Simulation summary

| Formula | Case | Method | Result |
|---|---|---|---|
| second transition state for hydrolysis of the Ge–Si bond in the SiGe cluster model GeH$_{2}$(SiH$_{3}$)-SiH$_{3}$ in water | 6 further explicit waters, in pure water, direct path with no adduct; at this point: 2 H transfers | B3LYP-D4/C-PCM | Ge–Si_LG distance (LG: leaving group) 4.246 Å; imaginary-mode frequency ν$_{i}$ (magnitude) 694 cm^-1 |
| transition state in the aqueous cleavage of the Ge-Si bond of GeH2-Si on an edge of a ten-atom cage cut from silicon and capped with H, as on a (100) face, with Si elsewhere (a cluster model of SiGe) by HF2⁻ | 3 further explicit waters, etchant at 1 mol/L, direct path with no adduct; at this point: Ge-F forms, Ge-Si breaks and H transfer | B3LYP-D4/C-PCM | Ge–Si_LG distance (LG: leaving group) 3.683 Å; imaginary-mode frequency ν$_{i}$ (magnitude) 1231 cm^-1; incipient Ge–F bond length 1.853 Å; angle between the incoming and leaving groups at the reaction center 164 deg |